First-principles data

## GdFe2H6 [F-43m]
r2SCAN results
magnetic moment: 0.44 μB per atom

## K2 Li1 S1 [P4/nmm]
PBEsol results
magnetic moment: 0.00 μB per atom

## cubic Laves phase LaNi2
r2SCAN results
magnetic moment: 0.00 μB per atom

## LiMgAlSe3 [Cm]
HSE06 results
magnetic moment: 0.00 μB per atom

## LiAlSe2 [Pna21]
r2SCAN results
magnetic moment: 0.00 μB per atom

## B6 S12 Sn1 Sr2 [Cc]
r2SCAN results
magnetic moment: 0.00 μB per atom

## Bi1 F3 O1 Pb1 [Pmm2]
r²SCAN+rVV10 results
magnetic moment: 0.00 μB per atom

## Pb3 Rh1 Sr1 [P4/nmm]
PBEsol results
magnetic moment: 0.00 μB per atom

## As1 C1 Ti3 [Cmcm]
r2SCAN results
magnetic moment: 0.00 μB per atom

## Co1 P1 Sr1 [P63/mmc]
r2SCAN results
magnetic moment: 0.00 μB per atom

## C2 Ta2 Ti1 [P-3m1]
r2SCAN results
magnetic moment: 0.00 μB per atom

## LuIr2B2 [I4/mmm]
PBEsol results
magnetic moment: 0.00 μB per atom

## Ga2 Mg1 Y2 [P4/mbm]
PBE results
magnetic moment: 0.00 μB per atom

## Ti3GeN2 [R3m]
r2SCAN results
magnetic moment: 0.00 μB per atom

## Ba2MoO5 [P4mm]
r2SCAN results
magnetic moment: 0.00 μB per atom

## Ag2AlBS4 [P2221]
r2SCAN results
magnetic moment: 0.00 μB per atom